DFT results

Task: estimate the DFT-HSE06 result for TiV5 (Cmmm) (remark: doubtful: it includes the strain energy of another functional's geometry).
Answer: formation energy from the elements 0.06 eV atom⁻¹